Os3AlSi2 (P4/mmm) was studied in DFT (r2SCAN), where its permittivity at 633 nm (ε1) equals 3.8 and its permittivity at 633 nm (ε2) equals 2.1.
Y6Pd5Pt (Cmmm) was studied in DFT (r2SCAN), where its permittivity at 633 nm (ε1) equals -6.3 and its permittivity at 633 nm (ε2) equals 9.2.
BaMgPt2Sn (I-4m2) was studied in DFT (r2SCAN), where its permittivity at 633 nm (ε1) equals -5.9 and its permittivity at 633 nm (ε2) equals 10.
Within DFT (r2SCAN), Sr3Pd3Ga8 (Immm) is found to have a permittivity at 633 nm (ε1) of -2.2 and a permittivity at 633 nm (ε2) of 24.
Within r2SCAN+U, VSbO2 (C2/m) is found to have a permittivity at 633 nm (ε1) of -9.4 and a permittivity at 633 nm (ε2) of 4.9.
Within DFT (r2SCAN), MgZr4Pd (P4/mmm) is found to have a permittivity at 633 nm (ε1) of -5.0 and a permittivity at 633 nm (ε2) of 26.
Rh3PtSn2 (Pmc21) was studied in DFT (r2SCAN), where its permittivity at 633 nm (ε1) equals -2.9 and its permittivity at 633 nm (ε2) equals 21.
Ba2AuTe2F2 (P-4m2) was studied in r2SCAN+rVV10, where its permittivity at 633 nm (ε1) equals 4.2 and its permittivity at 633 nm (ε2) equals 2.0.
PdTeS (C2/m) was studied in DFT (r2SCAN), where its permittivity at 633 nm (ε1) equals -2.7 and its permittivity at 633 nm (ε2) equals 15.
CoP (Pnma) was studied in DFT (r2SCAN), where its permittivity at 633 nm (ε1) equals 9.3 and its permittivity at 633 nm (ε2) equals 22.
Within DFT (r2SCAN), La2Pt4Sn3Ge (P-4m2) is found to have a permittivity at 633 nm (ε1) of -3.3 and a permittivity at 633 nm (ε2) of 14.
Sc3Zn4Ge4 (C2/m) was studied in DFT (r2SCAN), where its permittivity at 633 nm (ε1) equals 4.0 and its permittivity at 633 nm (ε2) equals 21.